{"compound": "elementary step CH3OH* → CH3O* + H* on F-covered Ir(211) with 12.8 preadsorbed F atoms per nm²", "system": "1.09 nm² cell", "method": "optB88-vdW//rev-vdW-DF2", "remark": "the same calculation in rev-vdW-DF2 missed its lab check on clean surfaces' barriers; the barrier may be far too high, as the path may not begin at the reactant's lowest pose", "activation barrier from the adsorbed reactant [eV]": 1.90, "energy of the transition state less that on the clean surface, both relative to the gas [eV]": 0.56}
{"compound": "Si2 Ta1", "space_group": "P6_222", "system": "free-standing 1.61 nm thick (10-10) film, 23 atomic layers, both faces Si-terminated and cut 0.66 Å above the next Si layer", "method": "r2SCAN", "density of states at the Fermi level [states/(eV atom)]": 0.425}
{"compound": "freestanding anatase-phase (I41/amd) TiO2 nanosheet with (101) faces and 6 cation layers", "system": "2×1 cell, bare, doped with 1 Si for Ti per 39 Å² cell, dopants in the middle layers", "method": "r2SCAN+rVV10", "remark": "not checked against measurements", "solution energy (taking up α-cristobalite and giving off rutile TiO2) [eV per Si]": 0.893, "magnitude of the change on doping in the vacuum-level step [eV]": 0.03}
{"compound": "Al1 Sc1", "space_group": "Pm-3m", "system": "substitutional Ta on the Sc site", "method": "r2SCAN", "remark": "not checked against measurements", "solution energy (against bulk Ta and bulk Sc) [eV]": 1.41}
{"compound": "Rh interstitial in a-TiO2", "system": "charge +3, mean over cells", "method": "DD-PBE0 on r2SCAN geometries", "remark": "not checked against measurements; a learned potential made the glass", "barrier to migrate 10 Å from its lowest site [eV]": 3.30}
{"compound": "Ge", "system": "substitutional Al paired with substitutional As, in its lowest form at each charge", "method": "HSE06", "lowest principal value of the elastic dipole (positive if it expands the crystal) (charge 0) [eV]": 0.8, "middle principal value of the elastic dipole (positive if it expands the crystal) (charge 0) [eV]": 1.4, "highest principal value of the elastic dipole (positive if it expands the crystal) (charge 0) [eV]": 1.4}
{"compound": "the gas-phase reaction SnH3Ph → SnH2 + C6H6", "method": "transition-state theory on r2SCAN-D4//PBE0-D3(BJ)", "remark": "not checked against measurements", "log10 of the high-pressure rate constant in s⁻¹ (200 °C)": -7.9, "log10 of the high-pressure rate constant in s⁻¹ (300 °C)": -4.2, "log10 of the high-pressure rate constant in s⁻¹ (400 °C)": -1.5}
{"compound": "Si(111) surface with each topmost Si atom bonded to one H atom", "system": "etch step H(g) → H (on the site's neighbour Si), with none of the surface's bonds parted (the first reaction of H• near the Ge-Si back bond of (*Si)GeH2(OH)), 1.15 nm² cell", "method": "RPBE//r2SCAN+rVV10", "remark": "not checked against measurements", "adsorption energy before reaction (negative if bound) [eV]": 0.07, "reaction energy (from the separated reactants to the product) [eV]": -0.56}